Simulation summary

Q: What does r2SCAN give for AsP₃Ru₂ in Pm (remark: signs depend on the cell's orientation)?
A: The electro-optical coefficient r23 is -0.30 pm/V, the electro-optical coefficient r42 is -0.14 pm/V, the electro-optical coefficient r51 is -0.12 pm/V and the electro-optical coefficient r53 is -0.10 pm/V.